Calculated properties

Cd$_4$OSe$_2$S (No. 7) | hybrid DFT (HSE06) | formation energy from the elements: -0.80 eV atom⁻¹
HfCuGe$_2$ (No. 129) | PET-OMAD-S (machine-learned potential) | formation energy from the elements: -0.48 eV atom⁻¹
Ba$_2$HgP$_2$ (No. 36) | MACE-MPA-0 (machine-learned potential) | formation energy from the elements: -0.79 eV atom⁻¹
ThAu$_2$Si$_2$ (No. 139) | hybrid DFT (HSE06) (remark: doubtful: it includes the strain energy of another functional's geometry) | formation energy from the elements: -0.60 eV atom⁻¹
PtNb$_2$Se$_6$ (No. 12) | BEEF-vdW (remark: doubtful: it includes the strain energy of another functional's geometry) | formation energy from the elements: -0.66 eV atom⁻¹
CoNi$_3$Mn$_4$ (No. 229) | rMS-RPBEl (remark: doubtful: it includes the strain energy of another functional's geometry) | formation energy from the elements: -0.22 eV atom⁻¹
CuMnBiSe$_3$ (No. 11) | hybrid DFT (HSE06) (remark: not the ground state; doubtful: it includes the strain energy of another functional's geometry) | formation energy from the elements: -0.51 eV atom⁻¹
Mg$_2$TiAu$_3$ (No. 123) | DFT-PBEsol | formation energy from the elements: -0.53 eV atom⁻¹
NiSnSb (No. 166) | DFT (LDA) | formation energy from the elements: -0.14 eV atom⁻¹
IrSnSe$_4$ (No. 12) | optB86b-vdW (remark: doubtful: it includes the strain energy of another functional's geometry) | formation energy from the elements: -0.31 eV atom⁻¹
KHBr$_2$ (No. 140) | WC | formation energy from the elements: -1.29 eV atom⁻¹
NiCuAg5Zn (Pmmm) | mBEEF (remark: doubtful: it includes the strain energy of another functional's geometry) | formation energy from the elements: 0.11 eV atom⁻¹